Simulation summary

YbCdSn [No. 189], (10-10) face, film thickness 19.4 Å; DFT (PBEsol); work function Φ 3.43 eV